First-principles data

When Be$_3$PN (space group I2$_1$2$_1$2$_1$, no. 24) is calculated with DFT (r2SCAN), the total magnetic moment per atom is 0.00 Bohr magnetons per atom.
We ran hybrid DFT (HSE06) on Lu$_3$CN (space group C2/m, no. 12) and found that its total magnetic moment per atom is 0.00 Bohr magnetons per atom.
When Tl$_3$CrWCl$_9$ (space group R3m, no. 160) is calculated with DFT (r2SCAN), the total magnetic moment per atom is 0.43 Bohr magnetons per atom.
We ran DFT (r2SCAN) on rhombohedral divanadium trioxide and found that its total magnetic moment per atom is 0.00 Bohr magnetons per atom.
When NiRhBi (space group Pnma, no. 62) is calculated with DFT (r2SCAN), the total magnetic moment per atom is 0.00 Bohr magnetons per atom.
We ran DFT (r2SCAN) on Fe$_3$O$_3$(BO$_3$) (space group P6$_3$/m, no. 176) and found that its total magnetic moment per atom is 0.00 Bohr magnetons per atom.
We ran DFT (r2SCAN) on Sr$_3$TeS$_2$ (space group P6$_3$/mmc, no. 194) and found that its total magnetic moment per atom is 0.00 Bohr magnetons per atom.
When Hg$_3$ZnCl$_4$ (space group P$\bar{1}$, no. 2) is calculated with r2SCAN+D4, the total magnetic moment per atom is 0.00 Bohr magnetons per atom.
We ran r2SCAN+D4 on La$_2$TeI$_2$ (space group R$\bar{3}$m, no. 166) and found that its total magnetic moment per atom is 0.00 Bohr magnetons per atom.
We ran DFT (r2SCAN) on BaPt$_3$Ge (space group P4/nmm, no. 129) and found that its total magnetic moment per atom is 0.00 Bohr magnetons per atom.
When Ho$_3$TaN$_4$ (space group Pm$\bar{3}$m, no. 221) is calculated with DFT (r2SCAN) (remark: 4f moments left out), the total magnetic moment per atom is 0.00 Bohr magnetons per atom.
We ran DFT (r2SCAN) on HfTa$_2$Os$_2$B$_2$ (space group Cmmm, no. 65) and found that its total magnetic moment per atom is 0.00 Bohr magnetons per atom.